| formula | system | functional | remark | change in mean electron barrier of both interfaces on polarization reversal (P_up − P_down) [eV] | E_up − E_down per unit area [J m⁻²] |
|---|---|---|---|---|---|
| polar Pca2_1 ZrO2(001) slab between the (110) faces of two tungsten electrodes shorted together | 8 cation planes thick, bcc W strained to fit the film, abrupt single-domain model, polarization counted from cubic fluorite, with 1/2 O removed for each outermost cation at its top interface | PBEsol on r²SCAN+rVV10 geometries | not checked against measurements | -0.18 | 0.19 |